Simulation summary

r2SCAN run on corundum (aluminium oxide), aluminum self-interstitial, net spin 0 μB at charge +1 and 1 μB at charge 0, in a metastable form at charge +1 (remark: a lower electronic state was found; from an extrapolated curve; such values missed their lab check) finished: lattice relaxation energy in charge state 0, starting from the relaxed structure of charge state +1 = 2.38 eV, Huang–Rhys factor for lattice relaxation after the charge-state change +1 → 0, evaluated in charge state 0 = 41
r2SCAN run on Co substituting for Al at the coincidence interface of NiAl(110) with Ta-terminated WC-type TaN(0001), substituting on the most open Al site, one solute atom per 1.51 nm², matched at 13:20 surface cells, rotated by 16.1°, TaN strained by 1.5% and -0.6% (remark: not checked against measurements; an idealized interface, with no sites tried inside the TaN) finished: bulk-to-segregation-site energy difference for the solute, substitutional in bulk NiAl as reference (negative = exothermic segregation) = -0.42 eV
r2SCAN+rVV10 run on alpha-cristobalite SiO2 (101) surface carrying 4.9 × 10¹⁴ single silanols/cm², band of the umbrella of CH3 bonded to C (one mode per cell) at the reacting site after the step O-SiMe3* + ZnEt2 → O-ZnEt* + SiMe3Et (earlier: SiMe3(NMe2) binds at O-H and loses NMe2 as HNMe2), 1.6 nm² cell (remark: such values missed their lab check in r2SCAN+rVV10; the product may have lower forms) finished: wave number (harmonic) = 1405 1/cm
PBEsol ΔSCF on r2SCAN+rVV10 geometries run on bare cubic TaN(100), distorted, surface Ta atom (bonded to 5 N, and to As of the adsorbate; 0.6 Å below the adsorbate-free surface's top heavy atom) beside intact adsorbed AsH3, coverage 0.65 per nm² (remark: its lab check passed, but had no case like this; the thin slab distorts; the surface is metastable, as it has a lower form; the slab is probably too thin, so it may be 0.4 eV off; at best metastable, as a reacted form is lower) finished: binding energy offset of the tantalum 4f7/2 photoemission peak from the substrate's own peak = -0.24 eV
PBEsol (partly with r2SCAN force constants) + T-matrix and Boltzmann transport run on 2H-aluminum nitride, zirconium at the aluminum position, charge -1, 2 unpaired electrons, no free-carrier scattering, 1e20 defects/cm³, averaged over directions (remark: the same calculation in r2SCAN missed its lab check on dopants that give free carriers; leaves out scattering by the defect's spin or reorientation; from a small supercell, whose images affect the defect strongly) finished: lattice thermal conductivity at 300 K with defect scattering from the mass difference only = 148 W/(m K)
HSE06 on r2SCAN geometries run on In-Ga-Zn oxide (amorphous, 1:3:6 metal atomic ratio), O atom (bonded to 1 Ga and 3 Zn; 3.26 Å from the defect) at interstitial H (charge -1; as a hydroxyl; nearest metals Zn at 2.6 Å, Zn at 2.6 Å, Zn at 2.6 Å, Ga at 2.7 Å and Zn at 2.7 Å) (remark: such values missed their lab check; a learned potential made the glass; metals trap two of the electrons, and in HSE06 such forms are almost never as stable as charge +1; includes a lasting rearrangement of the glass) finished: ¹⁷O quadrupole coupling constant (C_Q) = 1.25 MHz
DD-PBE0 on r2SCAN geometries run on Ge_i in amorphous Ta3N5, charge +2, Fermi level at mid-gap, mean over cells' lowest sites (remark: not checked against measurements; a learned potential made the glass; charge or spin leaves the guest in some cells) finished: E_sol (ref. free Ge atom) = -4.48 eV
r2SCAN run on In-Ga-Zn oxide (amorphous, 2:3:1 metal atomic ratio), O atom (bonded to 4 Ga; 2.27 Å from the defect) at an O vacancy (charge +2; the missing O was bonded to 1 In and 2 Ga; nearest metals Ga at 2.3 Å, Ga at 2.4 Å, In at 2.6 Å, Zn at 2.8 Å and Ga at 3.1 Å) (remark: not checked against measurements; a learned potential made the glass; includes a lasting rearrangement of the glass; without the cell's charged background, about 0.2 eV higher per unit of positive charge; with the core hole its sign may differ) finished: initial-state O 1s binding energy relative to the average for oxygen in the defect-free film = 0.49 eV, initial-state chemical shift of the O 1s XPS binding energy from the same atom's defect-free value = 0.34 eV
r2SCAN+rVV10 run on amorphous Si44O66 (SiOₓ, x = 1.5), reaction Si-O + NH3 → Si-NH2 + H-O of one molecule with one Si-O bond, at one 1.61 Å bond picked as typical, with the attacked Si bonded to 4 O, and the leaving O to 2 Si at an angle of 165° to the bond, at the transition state (remark: the glass is a bond-switching model) finished: Bader charge on the attacked Si atom = 3.23 e, net Bader charge on the departing O = -1.54 e, Bader charge on the N atom of the molecule = -1.52 e, Bader charge of the transferred hydrogen = 0.55 e
RPBE//rev-vdW-DF2 run on H2O* → OH* + H* over Mo(110) carrying 1.1 PhMe/nm², 1.75 nm² cell finished: intrinsic activation energy of the surface step, from the adsorbed reactant = 0.59 eV, E_TS − E(separately adsorbed products) = 1.76 eV
r2SCAN+rVV10 on rescaled rev-vdW-DF2 geometries run on atomic N at the stepped Ru(10-15) surface, 1.0 N atoms/nm², most stable site (remark: the same calculation in rev-vdW-DF2 missed its lab check on pure metals) finished: nitrogen adsorption energy ΔE_ads referenced to NH3(g) − 3/2 H2(g) (negative values are exothermic) = -0.49 eV
r2SCAN-D4/SMD//B3LYP-D4 run on the aqueous cleavage of the Si-P bond of SiF3-PH2 (a cluster model of phosphorus-doped silicon) by water, 3 further explicit waters, in pure water, associative path (remark: this method missed its lab check) finished: Gibbs free energy of the first intermediate (adduct) relative to the separated reactants at 25 °C = 6.9 kJ mol⁻¹, ΔG(IM2) relative to isolated reactants (adduct, T = 25 °C) = 5.7 kJ mol⁻¹, Gibbs energy ΔG of transition state 3 (involving 2 hydrogen transfers) at 25 °C referenced to the reactants at infinite separation = 26.9 kJ mol⁻¹, ΔG(INT3, adduct) vs. separated reactants at 25 °C = 1.8 kJ mol⁻¹, Gibbs free energy change from the separated reactants to the fourth intermediate (an adduct) at 25 °C = -36.1 kJ mol⁻¹, Gibbs energy of the fifth transition state relative to the separated reactants, Si-P breaks and H transfer, 25 °C = -30.5 kJ mol⁻¹
HSE06 on r2SCAN geometries run on amorphous oxide of Ga and Zn in the atomic ratio 1:1, O atom (bonded to 3 Ga and 1 Zn; to 2 Ga and 1 Zn without the defect; 2.85 Å from the defect) at an O vacancy (charge 0; the missing O was bonded to 2 Ga and 1 Zn; nearest metals Ga at 1.5 Å, Ga at 1.6 Å, Zn at 2.3 Å, Zn at 3.3 Å and Ga at 3.6 Å) (remark: such values missed their lab check; a learned potential made the glass) finished: ¹⁷O quadrupole coupling constant (C_Q) = -3.71 MHz
LAK on r2SCAN geometries run on amorphous In-Ga oxide (In:Ga = 1:2), In atom (bonded to 5 O and 1 H; to 6 O without the defect; 1.94 Å from the defect) at an O vacancy holding one H (charge +1; as H on metal; the missing O was bonded to 1 In and 2 Ga; nearest metals Ga at 1.7 Å, In at 2.0 Å, Ga at 2.6 Å, Ga at 3.3 Å and In at 3.4 Å) (remark: such values missed their lab check, which had only other elements; a learned potential made the glass) finished: C_Q(¹¹⁵In) = -302 MHz
r2SCAN run on Si3N4 (β phase) (10-10), bare prior to replacing 2 N with 3 O (3.0 per square nanometre), recoil ejection of SiO from the surface, kick along the outward normal to the group SiO as a whole with ligands that it shared with its neighbours, which has 2 Si-N, 1 Si-O and 1 O-Si bonds to the surface and whose Si lies 0.88 Å below the highest atom, 1.32 nm² cell at 0 K finished: average Bader charge on the bonded N neighbours prior to recoil = -2.27 e, average Bader charge on the bonded O neighbours prior to recoil = -1.58 e, average Bader charge on the bonded Si neighbours prior to recoil = 3.16 e
rev-vdW-DF2 run on WSe2 6-layer with stacking sequence AbA/BcB/AbA/CaC/BcB/CaC, sites lettered from the bottom, anions in capitals (remark: not checked against measurements; sensitive to the choice of valence shells) finished: interplanar spacing across the van der Waals gap between layers 1 and 2 from the bottom = 3.183 Å, interplanar spacing across the van der Waals gap between layers 2 and 3 from the bottom = 3.184 Å, interplanar spacing across the van der Waals gap between layers 3 and 4 from the bottom = 3.185 Å, interplanar spacing across the van der Waals gap between layers 4 and 5 from the bottom = 3.185 Å, interplanar spacing across the van der Waals gap between layers 5 and 6 from the bottom = 3.184 Å
HSE06 run on O vacancy with added H and Cl near the interface of nitrided SiO2 on the polar faces of 4H-SiC, 0.9 Å into the amorphous SiO2 from interface 1, the Si face, (0001), of 4H-SiC against nitrided SiO2 (remark: one site in one model) finished: net spin polarization N↑ − N↓ in charge state 0 = 0.00 Bohr magnetons
r2SCAN run on amorphous oxide of Ga and Zn in the atomic ratio 1:2, Zn atom (bonded to 4 O; 3.91 Å from the defect) (the lower in shift of 2 such) at an O vacancy (charge +2; the missing O was bonded to 1 Ga and 3 Zn; nearest metals Ga at 2.1 Å, Zn at 2.3 Å, Zn at 2.4 Å, Zn at 2.5 Å and Zn at 3.2 Å) (remark: not checked against measurements; a learned potential made the glass; without the cell's charged background, about 0.2 eV higher per unit of positive charge; with the core hole its sign may differ) finished: initial-state Zn 1s binding energy relative to the average for zinc in the defect-free film = 0.04 eV, initial-state chemical shift of the Zn 1s XPS binding energy from the same atom's defect-free value = 0.14 eV
r2SCAN+rVV10 run on HfO2 (polar orthorhombic, No. 29) doped with Sc and P on 3.12% and 3.12% of the cation sites respectively, stress-free, one quasi-random Hf30ScPO64 cell, lowest unconstrained path found for polarization reversal in 32 formula units finished: transition-state volume per cation = 33.23 Å^3, calculated bandgap (at the transition state) = 4.55 eV
r2SCAN run on In-Ga-Zn oxide (amorphous, 10:1:1 metal atomic ratio), O atom (bonded to 3 In; 3.72 Å from the defect) at interstitial H (charge +1; as a hydroxyl; nearest metals In at 2.8 Å, In at 2.9 Å, In at 2.9 Å, In at 3.0 Å and In at 3.0 Å) (remark: such values missed their lab check; a learned potential made the glass; includes a lasting rearrangement of the glass) finished: ¹⁷O quadrupole coupling constant (C_Q) = 4.81 MHz, EFG tensor asymmetry = 0.86
r2SCAN on HSE06 geometries run on zinc-blende SiGe (F-43m), Ir on Si's site, an ordered alloy, charge 0, spin 1/2, about C3v symmetry, nucleus: Ge with 4 Si at 2.40 to 2.41 Å, 6.13 Å from the atom with the most spin, mean of 3 alike (remark: the isotropic part lacks core polarization) finished: isotropic hyperfine coupling A_iso of the ⁷³Ge nucleus = -9.12 MHz, uniaxial part (A∥ − A_iso)/2 of the Ge-73 hyperfine tensor = -0.94 MHz
PBEsol ΔSCF on r2SCAN+rVV10 geometries run on clean Cu(111), surface Cu atom (bonded to 9 Cu, and to N of the adsorbate; 0.1 Å above the adsorbate-free surface's top heavy atom; one of 2 alike) beside the adsorbed product of the step NH2* → NH* + H* (earlier: NH2 is adsorbed alone), coverage 1.14 per nm² (remark: the product may have lower forms) finished: Cu 2p3/2 BE (vs. E_F, one-point calibration to experiment) = 932.60 eV, binding energy offset of the copper 2p3/2 photoemission peak from the substrate's own peak = -0.21 eV
HSE06 on r2SCAN+rVV10 geometries run on non-polar orthorhombic (Pbcn) Hf0.5Zr0.5O2 with Se on 3.12% of the anion sites, stress-free, one quasi-random Hf16Zr16O62Se2 cell (remark: not checked against measurements) finished: calculated bandgap (counting any defect levels) = 3.73 eV
r2SCAN+rVV10//rev-vdW-DF2 run on reaction Al(C2H5)2(Cp)* → Al(C2H5)2* + (Cp)* on Al-terminated Ni2Al3(10-11) (remark: the same calculation in rev-vdW-DF2 missed its lab check; an adsorbate's ring lies on the surface, and has nearly left its metal; the barrier may be too low, as DFT didn't follow the whole path) finished: intrinsic activation energy of the surface step, from the adsorbed reactant = 0.15 eV